Computed values

At the PET-MAD-S 1.6 (machine-learned potential) level, ZrNb2Mo2 (space group Cmcm) shows a bulk modulus of 132 GPa. At the PBEsol level, Rh8Pt (space group I4/mmm) (remark: without LO-TO splitting) shows a highest zone-center phonon frequency of 233 cm-1. According to LDA, the (100) surface of CoNiSi4 (space group Pmmn) (5.6 Å film) (remark: doubtful) has a density of states within about 0.2 eV of the Fermi level of 0.493 states/eV per atom. According to rev-vdW-DF2, a lead atom occupying a niobium lattice site in delta′-niobium mononitride (space group No. 194) (1 of 18 replaced) (remark: doubtful: it includes the strain energy of another functional's geometry) has a substitution energy of 6.85 eV. According to mBEEF, the (10-10) surface plane of AgAl5 (space group No. 164) (t_film = 5.0 Å) (remark: doubtful: it includes the strain energy of another functional's geometry) has a surface energy of 0.78 J/m2. According to MS0, SrV2O6 (space group C2/m) has a computed band gap of 2.91 eV. According to PBEsol+U, Zn2Sn2PAs3 (space group No. 5) has a computed widest gap near the Fermi level of 0.231 eV and a computed gap between filled and empty levels of 0.231 eV. At the r2SCAN level, the (010) surface plane of Zr2TiC2 (space group No. 12) (t_film = 7.0 Å) shows a computed band gap of 0.00 eV. At the HSEsol+SOC level, the (100) surface plane of Cs2GeF2Cl4 (space group No. 139) (t_film = 14.0 Å) shows a computed smallest direct gap of 4.659 eV. According to vdW-DF-cx, Sc8Se6TeS5 (space group No. 10) (remark: doubtful: it includes the strain energy of another functional's geometry) has an energy of mixing from Sc4Se3Te3 and Sc4Se3S3 in the R-3m structure of 23.12 meV/atom. According to r2SCAN+rVV10, CuZn3Ga (space group No. 63) has a computed band gap of 0.00 eV. According to r2SCAN, the (10-10) surface of Mo2CrRuN4 (space group P-3m1) (9.7 Å film) (remark: doubtful) has a work function of 4.92 eV. At the HSE06 level, a selenium atom occupying a nitrogen lattice site (site 2 of 2) in Y2ScN3 (space group No. 71) (doped with 16.7% selenium) shows a computed widest gap near the Fermi level of 1.073 eV and a computed gap between filled and empty levels of 0.000 eV. At the HSE06 level, the (10-10) surface plane of InGa3Al2N6 (space group No. 157) (t_film = 9.6 Å) shows an electron affinity of 3.55 eV. At the r2SCAN level, the (100) surface of Ba2CaS3 (space group Immm) (4.3 Å film) shows an ionization energy of 4.25 eV. At the PBEsol level, neutral interstitial hydrogen in In5AlN2As4 (space group No. 156) (36-atom cell, chemical potentials of the pure elements) shows a formation energy of -0.64 eV. According to LDA, a boron atom occupying a carbon lattice site (4-fold site) in SnSi7C2Ge6 (space group No. 8) (1 of 6 replaced) (remark: doubtful: it includes the strain energy of another functional's geometry) has a substitution energy of -0.86 eV. According to r2SCAN, a neutral palladium vacancy in IrPdCuGa (space group No. 216) (supercell of 32 atoms) has a mean outward shift of the defect site's first shell of neighbours of -0.128 Å and a largest shift of a host atom of 0.133 Å. At the HSE06 level, a zirconium atom occupying a niobium lattice site (14-fold site) in Ta2Nb2W7Mo (space group No. 156) (1 of 6 replaced) shows a density of states within about 0.4 eV of the Fermi level of 0.414 states/eV per atom. At the PBEsol level, a (0001) film of Sc6Sn2O (about 10 Å thick (on the ordered crystal's own axes), with Al for the outermost Sc) shows a density of states within about 0.2 eV of the Fermi level of 0.761 states/eV per atom. At the PBEsol level, the (11-20) surface plane of TaCoNiSi3 (space group No. 160) (t_film = 9.6 Å) shows a density of states within about 0.2 eV of the Fermi level of 0.377 states/eV per atom. According to PET-OMat-S (machine-learned potential), neutral antisite sulfur on the germanium sublattice in CuCrGeS4 (space group No. 12) (28-atom cell, chemical potentials of the pure elements) has a formation energy of 2.22 eV. At the r2SCAN+D3(BJ) level, the neutral hafnium self-interstitial in HfSnS4 (space group No. 12) (supercell of 36 atoms) shows a largest shift of a host atom of 0.254 Å. At the PBEsol level, the (0001) surface plane of ScFe6Ge4 (space group No. 166) (t_film = 19.6 Å) (remark: not the ground state) shows a work function of 4.90 eV. At the HSE03 level, TiAl2 (space group Cmmm) shows a density of states within about 0.4 eV of the Fermi level of 0.377 states/eV per atom. At the PET-OMat-S (machine-learned potential) level, a chromium atom occupying an iron lattice site in FePd3 (space group No. 194) (1 of 6 replaced) shows a substitution energy of 0.24 eV. According to PBEsol, the (101) surface plane of HoCuAs2 (space group No. 129) (t_film = 3.6 Å) has a net magnetic moment of 0.91 μB/atom. According to r2SCAN, a neutral tungsten vacancy in VWIr2 (space group No. 123) (supercell of 32 atoms) has a mean outward shift of the defect site's first shell of neighbours of -0.016 Å and a largest shift of a host atom of 0.039 Å. At the HSE06+D3 level, an atomically thin sheet of Bi2Sb4SeTe8 (space group No. 8) (2-layer slab) shows a cleavage energy of 0.26 J/m2. At the r2SCAN level, a neutral silver vacancy in Ca2AuAg (space group No. 225) (supercell of 32 atoms) shows a density of states within about 0.4 eV of the Fermi level of 0.617 states/eV per atom. According to PBEsol, Ba2AuCu (space group No. 225) (remark: without LO-TO splitting) has a highest zone-center phonon frequency of 92 cm-1. According to r2SCAN+rVV10, the (101) surface plane of NbRu5Si4 (space group No. 123) (t_film = 8.6 Å) (remark: doubtful) has a density of states within about 0.2 eV of the Fermi level of 0.473 states/eV per atom.